First-principles data

Calculations on monoclinic LaMnO4 (space group P21/c) with r²SCAN+U yield an average QTAIM atomic volume of La of 17.8 Å3, an average QTAIM atomic volume of Mn of 7.6 Å3 and an average QTAIM atomic volume of O of 14.2 Å3.
With r²SCAN, we obtain for tetragonal ScPt8 (space group I4/mmm) an average QTAIM atomic volume of Sc of 8.8 Å3 and an average QTAIM atomic volume of Pt of 16.3 Å3.